ordered In$_{0.5}$Ga$_{0.5}$N (P3m1); AM05; volume per atom: 14 Å^3/atom
Fe$_2$Co$_3$Pd$_3$ (Pmmm); EAM (force field); volume per atom: 13 Å^3/atom
Cu2TeSe (P-6m2), -2% biaxial strain in the (0001) plane; DFT (PBE); volume per atom: 19 Å^3/atom
CoAl2O4 (Fd-3m); MACE-MPA-0 (machine-learned potential) (remark: not the ground state); volume per atom: 10 Å^3/atom